Calculated properties

- orthorhombic Hf11Ru (Immm), ε_biax = -3.6% in the (010) plane: r2SCAN (remark: doubtful) strain energy E_s 18.50 meV atom⁻¹
- tetragonal Mg2SnSiN4 (I-4), ε_biax = -1.5% in the (001) plane: vdW-DF2 strain energy E_s 3.303 meV atom⁻¹, ⟨σ_∥⟩ (tension positive) -2.695 GPa
- monoclinic Cd2Sn2AsSb3 (C2), ε_biax = -2.25% in the (100) plane: SG4 strain energy E_s 5.699 meV atom⁻¹, ⟨σ_∥⟩ (tension positive) -1.245 GPa
- orthorhombic TaTiCo6 (Pmm2), ε_biax = +2% in the (001) plane: PET-OMat-S (machine-learned potential) strain energy E_s 9.016 meV atom⁻¹, ⟨σ_∥⟩ (tension positive) 5.872 GPa
- monoclinic Cs2Cu2Cd2Se3S (Cm), +2.25% strain along [100], no Poisson relaxation: SevenNet-l3i5 (machine-learned potential) strain energy E_s 1.327 meV atom⁻¹, uniaxial stress σ (positive in tension) 0.595 GPa
- trigonal HgO (P3221), ε_biax = -0.75% in the (10-10) plane: r2SCAN+D3(BJ) strain energy E_s 0.572 meV atom⁻¹, ⟨σ_∥⟩ (tension positive) -0.546 GPa
- tetragonal Sc4Pt3Zn (P4/mmm), ε_biax = -1.6% in the (001) plane: PBEsol (remark: doubtful) strain energy E_s 5.706 meV atom⁻¹
- monoclinic CuHg2AlSe4 (Cm), +2% strain along [001], no Poisson relaxation: WC strain energy E_s 1.921 meV atom⁻¹, uniaxial stress σ (positive in tension) 1.225 GPa
- tetragonal K2NaLaF6 (I4/m), under biaxial strain of +1.5% in the (001) plane, other dimensions fixed: SevenNet-l3i5 (machine-learned potential) strain energy E_s 1.443 meV atom⁻¹, ⟨σ_∥⟩ (tension positive) 0.782 GPa
- KAu2P (I-42d), -0.75% biaxial strain in the (001) plane: MACE-MPA-0 (machine-learned potential) (remark: doubtful) strain energy E_s 0.149 meV atom⁻¹, ⟨σ_∥⟩ (tension positive) -0.102 GPa
- Ir, ε_biax = -1.5% in the (110) plane: MEAM (force field) strain energy E_s 16.07 meV atom⁻¹, ⟨σ_∥⟩ (tension positive) -12.39 GPa
- orthorhombic In2Al2PAs3 (Cmm2), ε_biax = -1.5% in the (001) plane: mBEEF strain energy E_s 4.213 meV atom⁻¹, ⟨σ_∥⟩ (tension positive) -1.696 GPa